Calculated properties

Formula	Case	Method	Remark	Peak restoring force on Cl [eV/Å]	Outward normal displacement of Cl at peak force [Å]	Polar angle of the outgoing velocity as the Cl comes free [°]	Tangential kinetic energy of the chlorine atom as it breaks free of the surface [eV]	Lattice kinetic energy as the departing Cl atom clears the slab [eV]	Δr_max of the slab atoms as the ejected Cl comes clear [Å]
rearranged form of amorphous SiO2 with OH, then modified (OH replaced by Cl: 0.7 per nm²)	recoil ejection of Cl from the surface, kick along the outward normal to the Cl atom, which has 1 Cl-Si bond to the surface and lies 0.81 Å below the highest atom, 1.45 nm² cell at 0 K, one trajectory after a recoil of 6.207 eV	r2SCAN molecular dynamics	a learned potential made the glass	3.22	0.73	43	0.30	0.41	0.34